PBE run on orthorhombic Ti2CN (Pmmn, orthorhombic) finished: mean density of states in a window of roughly ±0.2 eV centred on E_F = 0.288 states/eV per atom
PET-MAD-S 1.6+D3(BJ) (machine-learned potential) run on Bi4Te5Se (R3m) finished: G_Hill = 16.26 GPa, modulus of elasticity (Hill average) = 41.36 GPa, Hill-averaged Poisson ratio = 0.272
r2SCAN run on trigonal ordered InAs0.5P0.5 (P3m1, trigonal), substitutional Cd on the In site (Cd_In) (next to 1 As and 3 P), 1 in 18 finished: unit cell dimension a = 4.228 Å, lattice constant c = 6.987 Å, mean dopant–neighbour distance over the 4 closest atoms = 2.597 Å, relative change in mean atomic volume = -0.155 %
MACE-MPA-0 (machine-learned potential) run on tetragonal ordered Hf0.2Zr0.8N (I4/m, tetragonal), substitutional Cl on the N site (Cl_N) (next to 2 Hf and 4 Zr), 1 in 20 finished: substitution energy E_sub = 4.03 eV
PW91 run on (001)-oriented monoclinic Rh3Te4 surface (C2/m, monoclinic), 5.9 Å film finished: work function φ = 4.81 eV
r2SCAN run on (010)-oriented orthorhombic ordered Sc0.5In0.5N surface (Pmmn, orthorhombic), 4.6 Å film finished: conduction band minimum below the vacuum level = 2.58 eV
PET-MAD-S 1.6+D3(BJ) (machine-learned potential) run on trigonal ordered In0.375Ga0.625Te0.375Se0.625 (P3m1, trigonal), neutral In antisite on the Ga site (In_Ga) (site 2 of 5), 48-atom cell, from the pure elements finished: formation energy E_f = -0.10 eV
PBEsol run on CrB-type CaSi finished: mean density of states in a window of roughly ±0.4 eV centred on E_F = 0.424 states/eV per atom